Within DFT-PBEsol, Mg3Pb5S7Se (R3m) (+1.6% (0001) biaxial strain) is found to have a volume of 23.2 Å³/atom.

K2NbVO6 (P4/mmm) was studied in DFT-r2SCAN, where its magnetic moment equals 0.00 μB/atom.

lutetium scandium oxide (LuScO3) (P2/m) was studied in DFT-PBEsol, where its volume equals 11.7 Å³/atom.

Within DFT-PBE, MoGeSi (I4mm) (+1% biaxial strain in the (001) plane) is found to have a lattice constant a of 3.310 Å, a lattice constant c of 8.051 Å, a density of 7.404 g/cm³, a mean distance to the nearest neighbour of 2.637 Å, a shortest distance from Mo to its first shell of neighbours of 2.664 Å and a longest distance from Mo to its first shell of neighbours of 2.754 Å.

Within PET-MAD-S 1.6 (machine-learned potential), lithium indium ditelluride (LiInTe2) (P3m1) (ε_biax = +2.25% in the (0001) plane, all other strains zero) is found to have an energy relative to the unstrained cell of 6.613 meV/atom and a mean in-plane stress, positive in tension of 1.373 GPa.

InGa2As3 (P6_3mc) was studied in DFT-PBEsol, where its volume equals 24.7 Å³/atom.

Within HSE06@PBE, Ga6AsN5 (P31m) (+1.2% biaxial strain in the (0001) plane) is found to have a theoretical smallest direct gap of 1.965 eV.

MnNi2Sb (P6_3/mmc) was studied in DFT-PBEsol, where its magnetic moment equals 1.03 μB/atom. Experimentally, MnNi2Sb (L2_1, Fm-3m) has a saturation moment per atom of 0.88 μB.